Computed values

Q: What does DFT-PBE give for the (001) AlNi surface in P213, no. 198 (9.3 Å slab)?
A: The average nearest-neighbour interatomic distance is 2.410 Å, the distance between the top and bottom atomic planes of the slab is 7.661 Å and the minimum interatomic distance is 2.371 Å.

Task: estimate the DFT-PBEsol result for the (10-10) NbTi2N3 surface in P-3m1, no. 164 (5.2 Å slab).
Answer: average nearest-neighbour interatomic distance 1.958 Å, distance between the top and bottom atomic planes of the slab 4.310 Å and minimum interatomic distance 1.917 Å

Task: estimate the DFT-PBEsol result for the (11-20) surface of Y2Sc2Si3 in P-6m2 (11.8 Å film).
Answer: average nearest-neighbour interatomic distance 2.634 Å, distance between the top and bottom atomic planes of the slab 10.27 Å and minimum interatomic distance 2.494 Å

Task: estimate the PBE+D3(BJ) result for a 2D sheet of InAuSe2 in R3m, no. 160 (1 layer thick).
Answer: average nearest-neighbour interatomic distance 2.581 Å, vertical distance between the top and bottom atoms 3.672 Å and lattice parameter a 4.322 Å

Task: estimate the DFT-PBEsol result for the (100) eta2-CuAl surface (3.9 Å slab).
Answer: average nearest-neighbour interatomic distance 2.421 Å, distance between the top and bottom atomic planes of the slab 2.544 Å and minimum interatomic distance 2.412 Å

Task: estimate the DFT-PBEsol result for the (11-20) surface of TaNbC2 in P-6m2 (7.4 Å film).
Answer: average nearest-neighbour interatomic distance 2.070 Å, distance between the top and bottom atomic planes of the slab 5.949 Å and minimum interatomic distance 2.016 Å

Q: What does DFT-PBEsol give for the (10-10) surface of wurtzite MgTe in P63mc (7.9 Å film)?
A: The average nearest-neighbour interatomic distance is 2.719 Å, the distance between the top and bottom atomic planes of the slab is 5.857 Å and the minimum interatomic distance is 2.677 Å.

Q: What does DFT-PBEsol give for the (010) B2NAs surface in C2/m, no. 12 (6.6 Å slab)?
A: The average nearest-neighbour interatomic distance is 1.602 Å, the distance between the top and bottom atomic planes of the slab is 6.045 Å and the minimum interatomic distance is 1.429 Å.

Task: estimate the DFT-PBE result for the (11-20) β-TeO3 surface (5.1 Å slab).
Answer: average nearest-neighbour interatomic distance 1.883 Å, distance between the top and bottom atomic planes of the slab 5.352 Å and minimum interatomic distance 1.798 Å

Task: estimate the DFT-PBE result for the (110) surface of TiGeSi in F222 (4.3 Å film).
Answer: average nearest-neighbour interatomic distance 2.522 Å, distance between the top and bottom atomic planes of the slab 3.291 Å and minimum interatomic distance 2.512 Å

Task: estimate the PBE+D3(BJ) result for a sheet of MoReS4 in Pm (4 layers).
Answer: average nearest-neighbour interatomic distance 2.385 Å, vertical distance between the top and bottom atoms 21.35 Å and mean spacing of neighbouring layers 6.019 Å

Q: What does DFT-PBEsol give for the (11-20) ordered InP0.5As0.5 surface in R3m, no. 160 (4.2 Å slab)?
A: The average nearest-neighbour interatomic distance is 2.526 Å, the distance between the top and bottom atomic planes of the slab is 2.814 Å and the minimum interatomic distance is 2.483 Å.

Task: estimate the DFT-PBEsol result for the (010) BiTl2SbSe4 surface in C2/m, no. 12 (4.2 Å slab).
Answer: average nearest-neighbour interatomic distance 2.744 Å, distance between the top and bottom atomic planes of the slab 2.537 Å and minimum interatomic distance 2.582 Å

Q: What does DFT-PBE give for the (100) Co2LaGeSi surface in I4mm, no. 107 (6.0 Å slab)?
A: The average nearest-neighbour interatomic distance is 2.391 Å, the distance between the top and bottom atomic planes of the slab is 4.342 Å and the minimum interatomic distance is 2.167 Å.

Task: estimate the DFT-PBE result for a slab cut parallel to the (110) plane of PbYPS (thickness ≈ 12 Å, indices referred to the ordered cell, Bi substituted for the outermost Y).
Answer: average nearest-neighbour interatomic distance 2.788 Å, vertical distance between the top and bottom atoms 8.947 Å and d_NN between a substituted site and the rest of the film 2.699 Å

Q: What does DFT-PBEsol give for the (110) B3 AlSb surface (13.1 Å slab)?
A: The average nearest-neighbour interatomic distance is 2.655 Å, the distance between the top and bottom atomic planes of the slab is 11.43 Å and the minimum interatomic distance is 2.639 Å.

Task: estimate the DFT-PBEsol result for the (0001) Sn2Mo surface in P6222, no. 180 (9.9 Å slab).
Answer: average nearest-neighbour interatomic distance 2.757 Å, distance between the top and bottom atomic planes of the slab 7.646 Å and minimum interatomic distance 2.673 Å

Task: estimate the DFT-r2SCAN result for the (001) surface of ZrTiSi4 in C2/m (7.2 Å film).
Answer: average nearest-neighbour interatomic distance 2.478 Å, distance between the top and bottom atomic planes of the slab 5.481 Å and minimum interatomic distance 2.330 Å

Task: estimate the DFT-PBEsol result for the (11-20) VGaC2 surface in R3m, no. 160 (4.9 Å slab).
Answer: average nearest-neighbour interatomic distance 1.867 Å, distance between the top and bottom atomic planes of the slab 3.340 Å and minimum interatomic distance 1.775 Å

Q: What does PBE+D3(BJ) give for a 2D sheet of hexagonal GaS (2-layer slab)?
A: The average nearest-neighbour interatomic distance is 2.342 Å, the vertical distance between the top and bottom atoms is 12.36 Å and the mean spacing of neighbouring layers is 7.728 Å.

Q: What does DFT-PBEsol give for the (110) Ni2CoFe surface in Pmmm, no. 47 (8.0 Å slab)?
A: The average nearest-neighbour interatomic distance is 2.394 Å, the distance between the top and bottom atomic planes of the slab is 6.131 Å and the minimum interatomic distance is 2.384 Å.

Q: What does DFT-PBEsol give for the (001) AgKSiO3 surface in C2/c, no. 15 (10.0 Å slab)?
A: The average nearest-neighbour interatomic distance is 1.860 Å, the distance between the top and bottom atomic planes of the slab is 10.45 Å and the minimum interatomic distance is 1.594 Å.

Task: estimate the DFT-PBE result for the (110) alpha-InCuSe2 surface (8.3 Å slab).
Answer: average nearest-neighbour interatomic distance 2.444 Å, distance between the top and bottom atomic planes of the slab 6.733 Å and minimum interatomic distance 2.345 Å

Q: What does DFT-PBE give for the (10-10) Sc2InN3 surface in P-3m1, no. 164 (8.4 Å slab)?
A: The average nearest-neighbour interatomic distance is 2.095 Å, the distance between the top and bottom atomic planes of the slab is 7.306 Å and the minimum interatomic distance is 2.000 Å.

Q: What does DFT-PBE give for the (100) Ga3PAs2 surface in Imm2, no. 44 (6.0 Å slab)?
A: The average nearest-neighbour interatomic distance is 2.409 Å, the distance between the top and bottom atomic planes of the slab is 4.525 Å and the minimum interatomic distance is 2.350 Å.

Task: estimate the DFT-PBE result for the (100) ordered TaAs0.5P0.5 surface in Imm2, no. 44 (5.1 Å slab).
Answer: average nearest-neighbour interatomic distance 2.494 Å, distance between the top and bottom atomic planes of the slab 3.776 Å and minimum interatomic distance 2.361 Å

Task: estimate the DFT-PBEsol result for the (10-10) FeCo surface in R-3m, no. 166 (4.3 Å slab).
Answer: average nearest-neighbour interatomic distance 2.341 Å, distance between the top and bottom atomic planes of the slab 3.565 Å and minimum interatomic distance 2.277 Å

Q: What does DFT-PBEsol give for the (001) NiSi surface in Pmmn, no. 59 (18.7 Å slab)?
A: The average nearest-neighbour interatomic distance is 2.329 Å, the distance between the top and bottom atomic planes of the slab is 17.22 Å and the minimum interatomic distance is 2.322 Å.

Q: What does DFT-PBE give for the (110) WIrO5 surface in Amm2, no. 38 (5.5 Å slab)?
A: The average nearest-neighbour interatomic distance is 1.776 Å, the distance between the top and bottom atomic planes of the slab is 6.095 Å and the minimum interatomic distance is 1.705 Å.

Q: What does DFT-r2SCAN give for the (110) antifluorite K2O surface in Fm-3m, no. 225 (4.5 Å slab)?
A: The average nearest-neighbour interatomic distance is 2.560 Å, the distance between the top and bottom atomic planes of the slab is 2.368 Å and the minimum interatomic distance is 2.560 Å.

Task: estimate the PBE+D3(BJ) result for a sheet of Sr2CuO2I2 in I4/mmm (2 layers).
Answer: average nearest-neighbour interatomic distance 2.560 Å, vertical distance between the top and bottom atoms 16.60 Å and mean spacing of neighbouring layers 9.792 Å

Task: estimate the PBE+D3(BJ) result for a sheet of 1T-HfS2 in P-3m1 (5 layers).
Answer: average nearest-neighbour interatomic distance 2.543 Å, vertical distance between the top and bottom atoms 25.95 Å and mean spacing of neighbouring layers 5.756 Å